At the DD-RSH-CAM with spin-orbit coupling level, AlRhO$_3$ (space group #12) shows a theoretical excess of the least direct gap over the band gap by DD-RSH-CAM of 0.03 eV.